Computed values

| Formula | Symmetry | System | Theory | Remark | Result |
|---|---|---|---|---|---|
| CCHCHCHCHC adsorbed on Ir(100) | - | - | rev-vdW-DF2 | this method missed its lab check | E_form using CH4 gas and H2 gas as references 5.20 eV |
| monoclinic ZrO2 | P21/c | Sc on Zr's site, charge 0, spin 1/2, about C1 symmetry, nucleus: O with 3 Zr at 2.05 to 2.21 Å, 2.7 Å from the atom with the most spin | PBEsol on HSE06 geometries | a lower, rearranged state exists | isotropic hyperfine interaction with the oxygen-17 nucleus -6.90 MHz; ¹⁷O anisotropic HFCC A_aniso (A∥ = A_iso + 2A_aniso) -13.0 MHz; ¹⁷O quadrupole coupling constant -1.51 MHz; spin density integrated over the atom's Voronoi cell 0.084 electrons |
| Al(CH3)F2 adsorbed on Al/Ru-terminated RuAl(110) | - | - | rev-vdW-DF2 | - | d_min(Al–Ru), adsorbate Al to surface Ru 2.48 Å; minimum Al(ads)-Al(surf) bond distance 2.72 Å; d_min(C–Ru), adsorbate C to surface Ru 2.33 Å; d_min(F–Al), adsorbate F to surface Al 1.99 Å; intramolecular Al–C bond length of the adsorbed species 2.16 Å; longest intra-adsorbate C-H bond length 1.11 Å |
| β-Si3N4(0001) surface terminated with 6.0 NH2 and 6.0 NH per nm² | - | band of the antisymmetric Si-N stretch of NH2 bonded to two Si (one mode per cell) at the reacting site after the step N-MoCl4* + NH3 → N-MoCl3(NH2)* + HCl (earlier: MoCl5 binds at N-H and loses Cl as HCl; one surface proton had also moved), 1.5 nm² supercell | rev-vdW-DF2 | such values missed their lab check in r2SCAN+rVV10; the product may have lower forms; less sure, as it couples to atoms that were held | harmonic frequency 717 cm^-1 |
| third transition state in the aqueous oxidation of the Si-Si bond of SiH2(SiH3)-SiH3 (a cluster model of silicon) by HO2⁻ | - | no further explicit waters, etchant at 1 mol/L, multistep oxidation; at this point: Si-O forms, Si-Si breaks and O-O breaks | ωB97M-V/SMD//B3LYP-D4 | - | bond order (Wiberg) of the Si–Si linkage to the departing fragment 0.65; IAO charge on the central Si atom 0.55 e; leaving-silicon IAO charge 0.29 e |
| bond-breaking step HCOOH* → COOH* + hydrogen adatom on ruthenium (10-15) with a preadsorbed C2H5 density of 5.9 nm⁻² | - | 1.35 nm² surface supercell | harmonic transition-state theory on rev-vdW-DF2 | this method missed its lab check on clean surfaces' barriers; the layer rearranges into a lower form than its reference; the layer rearranges into a higher form than its reference, and a lower one may exist; the layer has a lower arrangement that the search missed; the search may have missed a lower arrangement of the layer | log10 of the site-normalized backward rate constant in s⁻¹ at unit coverages, 300 °C 0.5 |
| a free-standing (101) film of 6 cation layers cut from tetragonal (P42/nmc) Hf0.5Zr0.5O2 | - | indexed on a 3.6 × 3.6 × 5.2 Å cell, Hf and Zr in alternate planes, bare, doped with 1 Ce for Hf per 45 Å² cell, dopants in the second cation layer | r2SCAN on r2SCAN+rVV10 geometries | the same calculation in r2SCAN+rVV10 missed its lab check | segregation energy of Ce from the film's middle, negative if favorable 0.039 eV per Ce |
| Al | No. 225 | atomic F adsorbate on the (111)-oriented surface, step-bound F* with 2 Al of the edge row in its first shell, 1 F* per 8.5 Å of close-packed B step (triangular microfacet), unreconstructed vicinal (332), 13.1 Å terraces | PBEsol | not checked against measurements | energy relative to the most stable terrace site -0.29 eV |
| amorphous oxide of In and Ga in the atomic ratio 1:1 | - | Ga atom (bonded to 4 O at 1.83 to 1.88 Å) (the highest in coupling of 3 such), no defects, quench #8 | HSE06 on r2SCAN geometries | such values missed their lab check; a learned potential made the glass | C_Q (e²qQ/h) of ⁷¹Ga 31.8 MHz |
| reaction Hf(HN(CH3)2)(N(CH3)2)2(NH2)(Cp)* → Hf(N(CH3)2)2(NH2)(Cp)* + HN(CH3)2* on Hf/N-terminated HfN(100) | - | - | optB88-vdW//rev-vdW-DF2 | the same calculation in rev-vdW-DF2 missed its lab check; only an estimate, as no saddle converged | barrier height from the adsorbed reactant to the transition state 0.28 eV |
| amorphous In-Ga-Zn oxide (In:Ga:Zn = 1:2:1) | - | O atom (bonded to 1 In and 2 Ga; 2.84 Å from the defect) at an O vacancy with one H 3.9 Å away (charge -1; as H on metal; the missing O was bonded to 1 In, 2 Ga and 1 Zn; the metals nearest to the vacant site are Ga at 1.8 Å, In at 2.0 Å, In at 2.2 Å, Zn at 2.5 Å and In at 3.2 Å) | r2SCAN | not checked against measurements; a learned potential made the glass; the structure isn't a minimum in HSE06; metals trap two of the electrons, and in HSE06 such forms are almost never as stable as charge +1; without the cell's charged background, about 0.2 eV higher per unit of positive charge; with the core hole its sign may differ | initial-state oxygen 1s core-electron binding energy minus its mean value in the film without defects -0.23 eV; O 1s BE shift (initial state only, same atom, defective minus pristine) -0.17 eV |
| monoclinic HfO2 | P21/c | In on Hf's site next to Ti on Hf's site, charge 0, spin 1/2, about C1 symmetry, nucleus: Ti with 7 O at 1.89 to 2.27 Å, part of the defect, 2.05 Å from the atom with the most spin | PBEsol on HSE06 geometries | not checked against measurements; a lower, rearranged state exists | CQ(⁴⁷Ti) 12.3 MHz |
| Si(111), with one OH on each top Si atom | - | etch step (*Si)3Si(OH) + HCl(g) → (*Si)2SiCl(OH) + *SiH (HCl breaking the Si-Si back bond), 1.15 nm² cell | r2SCAN+rVV10 | - | ZPE correction to the reaction energy (separated reactants → product) 0.06 eV |
| gaseous MoEt | - | name: ethylmolybdenum | binary-encounter-Bethe (BEB) theory on G0W0 levels//ωB97X-D3(BJ) | not checked against measurements | 8 eV total electron ionisation (EI) cross-section 0.158 Å²; 10 eV total electron ionisation (EI) cross-section 1.34 Å²; 12 eV total electron ionisation (EI) cross-section 2.61 Å²; 15 eV total electron ionisation (EI) cross-section 4.69 Å²; 20 eV total electron ionisation (EI) cross-section 7.78 Å²; 30 eV total electron ionisation (EI) cross-section 11.5 Å² |
| bare W(110) | - | band of the antisymmetric Mo-F stretch of F bonded to Mo and W (mixed with the W-F stretch of F bonded to Mo and W; 2 modes per cell) at the reacting site after the step MoF6 → MoF5* + F*, 1.1 nm² cell | r2SCAN+rVV10 | such values missed their lab check in r2SCAN+rVV10; the product may have lower forms | intensity-weighted average harmonic wavenumber 484 cm^-1 |
| Ti diffusion along the coincidence interface of Cu(111) with two sheets of graphene | - | matched at 12:13 surface cells, rotated by 16.1°, graphene strained by -1.5% and -1.5% | rev-vdW-DF2 | the same calculation in r2SCAN missed its lab check; an idealized interface | [-101] diffusion activation energy, migration plus any defect formation 1.24 eV; [1-21] diffusion activation energy, migration plus any defect formation 1.24 eV; activation energy in the easiest direction minus the bulk value -0.53 eV; ΔQ + E_seg for the direction of lowest activation energy, with ΔQ = Qgb − Q_bulk -0.46 eV |
| interstitial H near the interface of HfO2 on Ge(001) | - | 2.3 Å into the Ge from interface 2, the lower (001) face of Ge against HfO2, bonded to 2 Ge at charge +1, bonded to 1 Ge at charge -1 | r2SCAN | one site in one model; its depth differs with its charge; the same calculation in HSE06 missed its lab check | effective Hubbard correlation energy U of the defect at charge 0 -1.20 eV |
| HfF4(100) with a single extra HfF4 formula unit | - | reaction Hf(NMe2)* + 3 F* → HfF3(NMe2)(g) at the added Hf atom (originally bonded to 6 F), surface unit cell of 1.52 nm² | r2SCAN+rVV10 | not checked against measurements | etch product desorption energy 2.45 eV |
| ScAl7N8 | No. 8 | Pd at the Sc position (PdSc), chemically ordered alloy | HSE06 | - | zero-phonon line for hole capture in charge state -1 2.73 eV; Franck-Condon shift dFC for capture of a hole by a center of charge -1 0.55 eV; average phonon energy for hole capture in charge state -1 81 meV; lower bound on the electron–phonon coupling strength (Huang–Rhys S) for hole capture at defect charge -1 6.9; classical barrier ΔEb for non-radiative hole capture in the -1 charge state 2.13 eV; peak emission energy Eem for hole capture at charge -1 (if radiative) 2.18 eV |
| clean NiSi(010) surface (indexed in Pnma with b as the shortest axis) | - | N atom (in C8H24N4Ta; bonded to 2 C and Ta, and to Ni of the surface) of reacted Ta(NMe2)5 (split into C8H24N4Ta (on Ni and Si) and C2H6N (on Ni and Si)), areal coverage of 0.44 per square nanometer | RPBE ΔSCF on r2SCAN+rVV10 geometries | not checked against measurements; the thin slab distorts; the surface is metastable, as it has a lower form; other products may be lower | core-level N 1s binding-energy shift (relative to N bonded to 2 C and Ta in gaseous Ta(NMe2)5, a mean over 5 such atoms, after adding the adsorbate-free surface's work function) 0.97 eV |
| diamond-cubic Ge | No. 227 | Sb–vacancy defect pair (SbGe–VGe), ground-state structure at each charge state q | HSE06 | the spin is unsure | (0/-1) charge transition level above the VBM at -1.5% hydrostatic volume change 0.185 eV; (0/-1) charge transition level above the VBM at +1.5% hydrostatic volume change 0.179 eV; (0/-1) transition level above the valence band maximum under -2% biaxial (001) in-plane strain, for the lowest-energy orientation 0.228 eV; (0/-1) transition level above the valence band maximum under +2% biaxial (001) in-plane strain, for the lowest-energy orientation 0.057 eV; ε(0/-1) − E_VBM for the lowest-energy orientation under [110] uniaxial stress at -1% strain 0.201 eV; ε(0/-1) − E_VBM for the lowest-energy orientation under [110] uniaxial stress at +1% strain 0.147 eV |
| wurtzite GaN | No. 186 | Be–Mg defect pair (BeGa–MgGa), net magnetization 1 μB (q = +1), 0 μB (q = 0) | DD-r2SCAN | one charge is never the lowest (negative U); the spin is unsure; from an extrapolated curve; such values missed their lab check | lattice relaxation energy in charge state +1, starting from the relaxed structure of charge state 0 1.10 eV; S (q = +1, from the q = 0 geometry) 20 |
| SiC | P63mc | recoiling C atom, 4H polytype, on one of the polytype's inequivalent sites, bonded to 4 Si, 192-atom cell at 0 K, kicked about 3° off [10-10], 59° from pointing at a bonded neighbour, on a line that passes 0.7 Å from the Si atom 3.5 Å ahead | r2SCAN molecular dynamics | - | maximum PKA displacement at a recoil energy of 11.9 eV 1.63 Å; maximum PKA displacement at a recoil energy of 14.3 eV 1.95 Å; maximum PKA displacement at a recoil energy of 17.2 eV 2.75 Å; maximum PKA displacement at a recoil energy of 20.6 eV 3.17 Å; maximum PKA displacement at a recoil energy of 24.8 eV 4.25 Å; maximum PKA displacement at a recoil energy of 29.7 eV 4.52 Å |
| Si adatom on MoSi2(112) (C11b phase, Si-terminated) | - | outermost atoms shifted to the lowest-energy configuration found without enlarging the as-cut cell | r2SCAN + transition-state theory with r2SCAN vibrations | this method missed its lab check on pure metals' adatoms; a lower path may exist; may depend on the cell's size; this form of the face wouldn't be stable in equilibrium | log10 of the single-defect diffusivity in the [11-1] direction in cm² s⁻¹ at 300 °C -9.2 |
| cleavage of Pt(CH2CHCH2)(CH2CHCH)* into Pt(CH2CHCH2)* and CH2CHCH* on PtSi(011) terminated by Si (axis convention b < a < c) | - | - | RPBE//rev-vdW-DF2 | the barrier may be far too high, as the path may not begin at the reactant's lowest pose | barrier height from the adsorbed reactant to the transition state 0.44 eV |
| the aqueous cleavage of the Hf-O bond of Hf(OH)3-OZr(OH)3 (a cluster model of doped or mixed HfO2) by HF | - | 3 further explicit waters, etchant at 1 mol/L, an alternative to the lowest path found, a path on which the metal first binds the new group | PBE0-D3(BJ)/SMD//B3LYP-D4 | this method missed its lab check; the metal has fewer neighbors than in many solids, so may react far more easily than its film; the metal may hold too few waters; ωB97M-V's barriers on metals are below measured ones; forms with a further bridge, which can be much lower, were left out | activation free energy at 25 °C (largest rise from the reactants or any earlier minimum) 44.6 kJ mol⁻¹ |
| β-Ga2O3 | - | Mg–S defect pair (MgGa–SO), charge 0, spin 1/2, on the O site with 3 Ga at a mean 1.91 Å and the Ga site with 6 O at a mean 2.00 Å, about C1 symmetry, nucleus: Ga with 3 O at 1.81 to 1.83 Å and 1 S at 2.21 Å, 2.21 Å from the atom with the most spin | HSE06 | this charge is never the stable one; the isotropic part lacks core polarization | principal value of A(⁶⁹Ga) closest to zero -45.4 MHz; middle principal value of A(⁶⁹Ga) by magnitude -48.0 MHz; ⁶⁹Ga A-tensor eigenvalue of largest magnitude -51.9 MHz |
| As vacancy in the interfacial region of pseudomorphic In0.5Al0.5As on In0.5Ga0.5As(001) | - | 0.7 Å into the In0.5Ga0.5As from interface 1, at a site bonded to 1 Al + 1 Ga + 2 In | r2SCAN | one site in one model; one charge is only metastable; the defect moves or rebonds away from this site; not converged with the cell's size; the same calculation in HSE06 missed its lab check | defect transition level (-1/-3) above EV of In0.5Ga0.5As 0.89 eV; defect transition level (-2/-3) above EV of In0.5Ga0.5As 0.86 eV |
| α-quartz SiO2(10-10) with 7.6 vicinal silanols per nm² | - | etch step (*O)2SiF2 + HCl(g) → (*O)SiClF2 + *OH (HCl breaking the Si-O back bond; once the site has reacted with 1 HF), 1.31 nm² cell | r2SCAN+rVV10 | charges from the smooth valence density | Bader charge of the reacting Si atom at the transition state 3.23 e; Bader charge of the reacting O atom at the transition state -1.54 e; Bader charge of the reacting Cl atom at the transition state -0.69 e; Bader charge of the reacting H atom at the transition state 0.65 e |
| the aqueous cleavage of the Si-N bond of Si(NH2)F2-N(SiH3)2 (a cluster model of silicon nitride) by water (helped by H3PO4) | - | 3 further explicit waters, etchant at 1 mol/L, associative path | ωB97M-V/SMD//B3LYP-D4 | this method missed its lab check | Gibbs free energy of the first transition state (Si-O bond formation) relative to the separated reactants at 25 °C 32.6 kJ mol⁻¹ |
| TiO2:Y (rutile, 2 Y_Ti + 1 V_O in 8 f.u.) | - | lowest arrangement found, (110) film clamped to the lattice of SnO2, space group Imm2, the ideal rutile cell's axes a ≤ b | r2SCAN+rVV10 | not checked against measurements; for one orientation of the dopants; the film keeps a shear from its dopants' order; undoped rutile TiO2 comes out much too soft; includes local shifts around the defects | ionic polarisation using formal charges 11.4 μC/cm2 |
| the reaction (Cp)* → cyclo[CCHCHCHCH]* + H* on Si-terminated NiSi2(111) precovered with 7.8 O per nm² | - | 1.15 nm² cell | optB88-vdW//rev-vdW-DF2 | the same calculation in rev-vdW-DF2 missed its lab check on clean surfaces' barriers; the surface itself rearranges; the layer rearranges into a lower form than its reference; the layer has a lower arrangement that the search missed; counts from the reactant's rearranged layer; the search may have missed a lower arrangement of the layer; may include a further rebuilding of the surface | barrier height from the adsorbed reactant to the transition state 1.52 eV |